DFT results

With CCSD(T)//ωB97X-D3(BJ), we obtain for the gas-phase reaction between MoO₂I₂ and SiCl₂ yielding the insertion product MoO₂(SiCl₂I)I (remark: the same calculation in ωB97M-V missed its lab check on activation energies; a lower saddle may exist; its basis overbinds saddles with such heavy atoms, so the barrier is probably too low) a singlet TS enthalpy at 298 K with respect to the isolated reactants (step 2 of 2) of -71.4 kJ/mol.
With r²SCAN + T-matrix and Boltzmann transport, we obtain for Hf-site P in m-HfO₂ (off-site P, q = -1, direction-averaged, carrier scattering not included) (remark: this method missed its lab check on dopants that give free carriers; the defect's scattering is probably a little low; the host's anharmonic force constants fit less well than usual) a κph (T = 300 K, n_def = 1 × 10¹⁷ cm⁻³) of 13.0 W m⁻¹ K⁻¹, a lattice component of the thermal conductivity at 300 K with 1 × 10¹⁸ defects per cm³ of 13.0 W m⁻¹ K⁻¹, a phonon contribution to the thermal conductivity at 300 K with 1 × 10¹⁹ defects per cm³ of 12.8 W m⁻¹ K⁻¹, a phononic thermal conductivity at 300 K with 1 × 10²⁰ defects per cubic centimeter of 10.9 W m⁻¹ K⁻¹ and a κph (T = 300 K, n_def = 1 × 10²¹ cm⁻³) of 6.08 W m⁻¹ K⁻¹.
Calculations on gaseous RhMe(CO)2 (name: dicarbonyl(methyl)rhodium) with CCSD(T)//ωB97X-D3(BJ) (remark: not checked against measurements) yield a VIE of 8.51 eV, an adiabatic ionization potential of 7.87 eV, an EA_v of 1.00 eV, an adiabatic electron affinity (AEA) of 1.43 eV and a vertical photodetachment energy of the anion of 1.84 eV.
With transition-state theory on r²SCAN+rVV10, we obtain for Mo(CO)6 adsorbed on a full inhibitor layer of benzaldehyde (bound by benzaldehyde → C7H5O* + ½ H2; 2.0 per nm²), less one molecule per cell, on pristine W(110) (lateral cell area 1.48 nm², under 10 Pa of gas) (remark: not checked against measurements; the adsorbed molecule has taken so much charge that it has all but reacted; with estimated vibrations) a common logarithm of the fraction of sites occupied by the intact molecule at equilibrium at 250 °C, disregarding reactions of 0.0.